Compound, Space group, Method, me* [m_0]
Li₆BiSb, "R3̄m, No. 166", r²SCAN, 0.35
Li2IBr, P3m1, r2SCAN+rVV10, 0.41
Ag₃AsS₄, "I4̄2m, No. 121", r²SCAN, 0.18
Rb2DyYTe4, P2/m, r2SCAN+rVV10, 0.51
C₇H₇BrN₂O, "P2₁, No. 4", r2SCAN+rVV10, 2.70
alpha-Eu₂GeS₄, -, r²SCAN, 0.83
K3Ce2PuTe6, C2/m, r2SCAN+rVV10, 44.00
Cu₂InAlTe₄, "I4̄2m, No. 121", r2SCAN+rVV10, 0.20